First-principles data

- NTa [P63mc]: LDA (remark: doubtful: it includes the strain energy of another functional's geometry) energy relative to the WC-type phase 470.9 meV per atom
- zinc blende NTi: MACE-MPA-0 (machine-learned potential) energy relative to the WC-type phase 36.95 meV per atom